## ordered In0.75Al0.25As (space group R-3m, no. 166), lattice fixed to that of In3AlP4
r2SCAN meta-GGA results
avg. NN distance rNN: 2.670 Å
average As-site bond length (6 nearest neighbors): 2.696 Å